overlayer of SiF on Si-terminated C49-TiSi2(021) (a < c < b setting), surface cell area 1.36 nm²
functional: rev-vdW-DF2
remark: not checked against measurements
mean formation energy per adsorbate (0.7 per nm², against HF(g), SiH4(g) and H2(g)): -1.79 eV
mean formation energy per adsorbate (2.2 per nm², against HF(g), SiH4(g) and H2(g)): -1.73 eV
mean formation energy per adsorbate (3.7 per nm², against HF(g), SiH4(g) and H2(g)): -1.58 eV
mean formation energy per adsorbate (11.1 per nm², against HF(g), SiH4(g) and H2(g)): -1.28 eV

an adlayer of Me-amd on Ru(10-15), 1.69 nm² cell, Me-amd: N,N'-dimethylacetamidinate
functional: rev-vdW-DF2
remark: not checked against measurements
mean formation energy per adsorbate (4.1 per nm², against CH4(g), NH3(g) and H2(g)): 3.04 eV

an adlayer of iPr-amd on Cu(111), 1.41 nm² cell, iPr-amd: N,N'-diisopropylacetamidinate
functional: rev-vdW-DF2
remark: not checked against measurements; the surface itself rearranges; at best metastable in rev-vdW-DF2; a forced packing, past saturation
mean formation energy per adsorbate (2.8 per nm², against CH4(g), NH3(g) and H2(g)): 8.41 eV

Si adatom layer on the (111) face of nickel, surface cell area 0.85 nm²
functional: optB88-vdW//rev-vdW-DF2
remark: not checked against measurements
mean formation energy per adsorbate (1.2 per nm², against SiH4(g) and H2(g)): -0.76 eV
mean formation energy per adsorbate (11.8 per nm², against SiH4(g) and H2(g)): -0.86 eV
mean formation energy per adsorbate (13.0 per nm², against SiH4(g) and H2(g)): -0.81 eV
mean formation energy per adsorbate (14.2 per nm², against SiH4(g) and H2(g)): -0.78 eV
mean formation energy per adsorbate (18.9 per nm², against SiH4(g) and H2(g)): -0.33 eV

CH3C/ZrSi2(021) adlayer (Si-terminated substrate, axes c < a < b), surface cell area 0.92 nm²
functional: optB88-vdW//rev-vdW-DF2
remark: not checked against measurements; the surface itself rearranges
mean formation energy per adsorbate (8.7 per nm², against CH4(g) and H2(g)): 2.25 eV
mean formation energy per adsorbate (9.8 per nm², against CH4(g) and H2(g)): 2.41 eV

Si-terminated TaSi2(10-12) with additional Si adatoms on top, surface cell area 1.53 nm²
functional: r2SCAN+rVV10//rev-vdW-DF2
remark: not checked against measurements; the surface itself rearranges
mean formation energy per adsorbate (11.8 per nm², against SiH4(g) and H2(g)): -0.11 eV

OH adsorbed on Al/Rh-terminated RhAl(110), surface cell area 1.01 nm²
functional: r2SCAN+rVV10//rev-vdW-DF2
remark: not checked against measurements; lies above a mixture of thinner and denser layers in rev-vdW-DF2
mean formation energy per adsorbate (5.9 per nm², against H2O(g) and H2(g)): -0.77 eV
mean formation energy per adsorbate (7.9 per nm², against H2O(g) and H2(g)): -0.82 eV

F adatom layer on the (111) face of platinum, surface cell area 1.29 nm²
functional: optB88-vdW//rev-vdW-DF2
mean formation energy per adsorbate (0.8 per nm², against F2(g)): -1.96 eV
mean formation energy per adsorbate (2.3 per nm², against F2(g)): -1.93 eV
mean formation energy per adsorbate (4.7 per nm², against F2(g)): -1.88 eV
mean formation energy per adsorbate (7.0 per nm², against F2(g)): -1.85 eV
mean formation energy per adsorbate (9.3 per nm², against F2(g)): -1.81 eV
mean formation energy per adsorbate (11.7 per nm², against F2(g)): -1.78 eV

atomic hydrogen adsorbed as a layer on Al/Ni-terminated NiAl(110), surface cell area 0.94 nm²
functional: optB88-vdW//rev-vdW-DF2
remark: not checked against measurements
mean formation energy per adsorbate (14.9 per nm², against H2(g)): -0.11 eV
mean formation energy per adsorbate (17.0 per nm², against H2(g)): -0.09 eV

CH-covered Si-terminated CoSi2(111), surface cell area 1.12 nm²
functional: rev-vdW-DF2
remark: not checked against measurements; the surface itself rearranges; lies above a mixture of thinner and denser layers in rev-vdW-DF2
mean formation energy per adsorbate (3.6 per nm², against CH4(g) and H2(g)): 1.68 eV
mean formation energy per adsorbate (5.4 per nm², against CH4(g) and H2(g)): 1.58 eV

OH on CsCl-type RuSi(110) with mixed Ru/Si termination, surface cell area 0.97 nm²
functional: RPBE//rev-vdW-DF2
remark: not checked against measurements
mean formation energy per adsorbate (1.0 per nm², against H2O(g) and H2(g)): -0.14 eV
mean formation energy per adsorbate (4.1 per nm², against H2O(g) and H2(g)): -0.14 eV
mean formation energy per adsorbate (6.2 per nm², against H2O(g) and H2(g)): -0.10 eV
mean formation energy per adsorbate (8.2 per nm², against H2O(g) and H2(g)): -0.11 eV
mean formation energy per adsorbate (10.3 per nm², against H2O(g) and H2(g)): 0.02 eV

adsorbed CH3C on the (111) surface of iridium, surface cell area 1.03 nm²
functional: rev-vdW-DF2
mean formation energy per adsorbate (1.0 per nm², against CH4(g) and H2(g)): 0.64 eV
mean formation energy per adsorbate (2.9 per nm², against CH4(g) and H2(g)): 0.71 eV
mean formation energy per adsorbate (3.9 per nm², against CH4(g) and H2(g)): 0.75 eV
mean formation energy per adsorbate (4.8 per nm², against CH4(g) and H2(g)): 0.80 eV
mean formation energy per adsorbate (5.8 per nm², against CH4(g) and H2(g)): 0.84 eV
mean formation energy per adsorbate (6.8 per nm², against CH4(g) and H2(g)): 0.89 eV